{"compound": "LiLa2Pt4Si3", "space_group": "P-4m2, #115", "method": "DFT-r2SCAN", "average atomic basin volume of lithium from Bader analysis [Å3]": 3.0, "average atomic basin volume of lanthanum from Bader analysis [Å3]": 20.4, "average atomic basin volume of platinum from Bader analysis [Å3]": 24.7, "average atomic basin volume of silicon from Bader analysis [Å3]": 13.2}
{"compound": "Ba2AgAl4Si3", "space_group": "P-4m2, #115", "method": "DFT-r2SCAN", "average atomic basin volume of barium from Bader analysis [Å3]": 25.5, "average atomic basin volume of silver from Bader analysis [Å3]": 26.6, "average atomic basin volume of aluminum from Bader analysis [Å3]": 12.0, "average atomic basin volume of silicon from Bader analysis [Å3]": 31.6}
{"compound": "Zr2WO4(PO4)2", "space_group": "Pbcn", "method": "DFT-r2SCAN", "average atomic basin volume of zirconium from Bader analysis [Å3]": 10.2, "average atomic basin volume of tungsten from Bader analysis [Å3]": 12.2, "average atomic basin volume of phosphorus from Bader analysis [Å3]": 2.8, "average atomic basin volume of oxygen from Bader analysis [Å3]": 17.9}
{"compound": "Ti5Ru4Ir", "space_group": "P4/mmm", "method": "DFT-r2SCAN", "average atomic basin volume of titanium from Bader analysis [Å3]": 9.0, "average atomic basin volume of ruthenium from Bader analysis [Å3]": 19.6, "average atomic basin volume of iridium from Bader analysis [Å3]": 21.1}